With HSE06, we obtain for ZnHgTe₂ [P4̄m2] (remark: doubtful: it includes the strain energy of another functional's geometry) an excess enthalpy over a mechanical mixture of F4̄3m HgTe and F4̄3m ZnTe of 12.05 meV per atom.
With SCAN, we obtain for Zn3HgTe4 [P-43m] (remark: doubtful: it includes the strain energy of another functional's geometry) an excess enthalpy over a mechanical mixture of F4̄3m HgTe and F4̄3m ZnTe of 8.998 meV per atom.